Simulation summary

Task: estimate the DFT-r2SCAN result for a native Hf interstitial in Al3Hf in I4/mmm (D022 structure) (remark: this method missed its lab check on diffusion in compounds; its lowest form is Hf on Al's site plus Al interstitial; a lower path may exist).
Answer: transition-state energy for migration along the c axis, referenced to the unreconstructed defect 1.42 eV